Calculated properties

Within r2SCAN meta-GGA, V3CAs (Cmcm, No. 63) is found to have a shear modulus μ of 86 GPa and an E of 225 GPa.
Within a test of r²SCAN's magnetic order (no splitting calculated), Sr2CaRuO6 (P21/c) is found to have a mean AM spin splitting at the HSE06 level of 0.000 eV.